Calculated properties

With HSE06+D3, we obtain for GeSi15C16 (space group P3m1) a theoretical band-gap energy of 2.81 eV.
With r2SCAN meta-GGA, we obtain for CdAl8B14 (space group P-6m2) a cell volume per atom of 9.4 Å³ per atom.
In the lab, InSe (phase not stated) shows a band gap of 1.32 eV (0 K). Calculations on InSe (space group Pnnm) with r2SCAN+rVV10 yield a theoretical band-gap energy of 0.89 eV.
Calculations on TbCrSi (space group P4/nmm) with r2SCAN, harmonic yield a softest optical mode frequency at the Γ point (r2SCAN, negative for an unstable mode) of 98 cm^-1, a highest Γ-point phonon frequency without LO-TO splitting (r2SCAN) of 304 cm^-1, a lowest r2SCAN vibrational frequency among modes that double the unit cell (negative for an imaginary mode) of 57 cm^-1, a largest imaginary phonon frequency (r2SCAN, given as negative, 0 if none) of 0 cm^-1, a highest lattice vibrational frequency from the r2SCAN meta-GGA of 319 cm^-1 and a mode-averaged phonon frequency ω_avg from the r2SCAN meta-GGA of 185 cm^-1.